Simulation summary

Sn2Si4C5Ge (Pm), neutral Sn vacancy (site 2 of 2), simulation box of 24 atoms
functional: DFT (LDA)
N(E) within ~0.4 eV of EF: 0.159 states/eV per atom